{"compound": "ZrTaN3", "space_group": "Pnma, No. 62", "system": "(100)-oriented surface, 11.4 Å thin film", "method": "PBEsol", "E_surf [J m-2]": 1.31}
{"compound": "lead dioxide (PbO2)", "space_group": "Pnma, No. 62", "system": "(001)-oriented surface, 5.6 Å thin film", "method": "AM05", "remark": "doubtful: it includes the strain energy of another functional's geometry", "E_surf [J m-2]": 1.28}
{"compound": "HfTaSi2C4", "space_group": "P3m1", "system": "(11-20) surface, 6.5 Å film", "method": "PET-OMat-S (machine-learned potential)", "E_surf [J m-2]": 1.63}
{"compound": "Sc4Bi2O", "space_group": "I4/mmm, No. 139", "system": "(100)-oriented surface, 10.7 Å thin film", "method": "MACE-MPA-0 (machine-learned potential)", "E_surf [J m-2]": 0.79}